Calculations on awaruite (FeNi₃) with DFT-r2SCAN yield a calculated density of 8.87 g/cm^3, an energy above the lowest-energy combination of other phases of -29 meV per atom, a crystal binding energy relative to isolated atoms of 4.79 eV atom⁻¹ and a DOS at the Fermi level of 0.61 per eV per atom. Calculations on tetragonal Ga₄SnSb₂Te (I4̄2m) with G0W0 with spin-orbit coupling yield a calculated electronic band gap of 0.54 eV. Calculations on fergusonite LuTaO₄ (C2/c) with PBEsol, at the ground state's structure yield an estimated depth of the Ce³⁺ 5d level below the conduction band edge of 0.06 eV. Calculations on monoclinic Ge₂SeS (P2₁/m) with G0W0 with the Wannier-Mott model (from r²SCAN) yield a lowest zero-momentum exciton energy EX (G0W0/BSE) of 1.70 eV. Calculations on the (11-1) surface of AgGa3(NO2)4(NO3)16 (P1) with r²SCAN+rVV10 (remark: perhaps lowered by a distortion) yield a surface energy of 0.23 J m-2. Calculations on the (112̄0) rhombohedral strontium zirconium oxide Sr₄ZrO₆ surface (R3̄c) with DFT-r2SCAN yield a surface energy of 0.84 J m-2. With DFT-r2SCAN, we obtain for the (1 1 0) tetragonal La-Mg-Cu compound LaMg₄Cu₂ surface (P4₂/mnm) a work function Φ of 3.39 eV. With r²SCAN+U, we obtain for tetragonal CrGeSbO₆ (P4₂nm) a calculated direct band gap of 2.62 eV. Calculations on orthorhombic cadmium phosphide Cd₇P₁₀ (Fdd2) with DFT-r2SCAN yield a shear modulus G of 31 GPa and an elastic modulus of 80 GPa. With HSE06 with spin-orbit coupling where it matters, at 300 K, we obtain for fresnoite (Ba₂TiSi₂O₈) an electron density-of-states effective mass (HSE06) of 6.89 mₑ. Calculations on Al2GeS (Pna21) with DFT-HSE06 yield an atomic volume of 22.0 Å3/atom. Calculations on rhombohedral Hg-In compound HgIn (R3̄m) with r²SCAN+rVV10 yield a calculated density of 10.54 g/cm^3, an energy above the lowest-energy combination of other phases of -9 meV per atom, a crystal binding energy relative to isolated atoms of 1.72 eV atom⁻¹ and a DOS at the Fermi level of 0.41 per eV per atom. Calculations on ErFeRu (Imma) with DFT-r2SCAN yield an atomic volume of 16.8 Å3/atom. With DFT-r2SCAN, we obtain for orthorhombic yttrium indium nitride Y₂InN (Cmcm) a calculated density of 6.20 g/cm^3, an energy above the lowest-energy combination of other phases of 77 meV per atom, a crystal binding energy relative to isolated atoms of 5.08 eV atom⁻¹ and a DOS at the Fermi level of 0.31 per eV per atom. With DFT-r2SCAN, we obtain for Bᵢ in hexagonal Zr₂GeN (P6₃/mmc) a B–host binding energy for a single guest atom of -0.10 eV, a relaxation volume Ω_rel of an interstitial boron atom of 1.6 Å³ and a change in total magnetization of the cell upon insertion of one B atom of 0.00 Bohr magnetons. Calculations on the (0 0 1) tetragonal calcium magnesium oxide Ca₄MgO₅ surface (I4) with DFT-r2SCAN yield a surface energy of 0.77 J m-2. With DFT-r2SCAN, we obtain for the (1 1 1) orthorhombic Mg-Pt compound Mg₃Pt₅ surface (Cmmm) a work function Φ of 4.22 eV. Calculations on the (112̄0) trigonal Nb-Sn compound Nb₅Sn surface (P3̄m1) with DFT-r2SCAN yield a surface energy of 1.99 J m-2. With HSEsol, we obtain for monoclinic MnIn₁₅Te₈S₁₆ (Cm) a highest magnetic moment on any atom of 4.16 Bohr magnetons and a saturation magnetic polarisation Js of 0.04 T. Calculations on neutral V_Cu in monoclinic AgCuCdSiSe₄ (Pc) (Cu-rich) with DFT-r2SCAN yield an E_f of 0.18 eV. Calculations on tetragonal calcium niobium oxide CaNb₄O₆ (P4/mmm) with DFT-HSE06 yield a ΔEf of -2.45 eV atom⁻¹. Calculations on Sn2NbSb(PO4)6 (R3) with r²SCANh yield a magnetic moment per atom of 0.00 μB/atom. Calculations on layered perovskite Ca₃Ti₂O₇ with DFT-r2SCAN yield a magnetic moment per atom of 0.00 μB/atom. Calculations on the (100) surface of BaCu2O2 (I41/amd) with DFT-PBEsol (remark: may be polar) yield a surface energy of 0.81 J m-2.